First-principles data

Task: estimate the r2SCAN+rVV10 shifted to the HSE06 gap result for orthorhombic SrCaCdBi₂ (Cmc2₁, orthorhombic).
Answer: calculated absorption edge offset above Eg 0.26 eV, energy at which direct absorption first reaches 10 per micrometre 1.69 eV, absorption coefficient at 589 nm from direct transitions 21 per μm and maximum theoretical PV efficiency for a 0.5-micrometer-thick absorber (direct absorption only) 8.8 %

Q: What does r2SCAN shifted to the HSE06 gap give for SrNiOS (P4/nmm)?
A: The calculated absorption edge offset above Eg is 0.59 eV, the energy at which direct absorption first reaches 10 per micrometre is 4.08 eV, the absorption coefficient at 589 nm from direct transitions is 0.00 per μm and the maximum theoretical PV efficiency for a 0.5-micrometer-thick absorber (direct absorption only) is 4.5 %.

Q: What does r2SCAN+rVV10 shifted to the HSE06 gap give for monoclinic KCaPSe₄ (P2₁/m, monoclinic)?
A: The calculated absorption edge offset above Eg is 0.45 eV, the energy at which direct absorption first reaches 10 per micrometre is 3.50 eV, the absorption coefficient at 589 nm from direct transitions is 0.00 per μm and the maximum theoretical PV efficiency for a 0.5-micrometer-thick absorber (direct absorption only) is 5.4 %.

Q: What does r2SCAN+rVV10 shifted to the HSE06 gap give for monoclinic CsLu₅Se₈ (C2/m, monoclinic)?
A: The calculated absorption edge offset above Eg is 0.43 eV, the energy at which direct absorption first reaches 10 per micrometre is 3.45 eV, the absorption coefficient at 589 nm from direct transitions is 0.00 per μm and the maximum theoretical PV efficiency for a 0.5-micrometer-thick absorber (direct absorption only) is 5.7 %.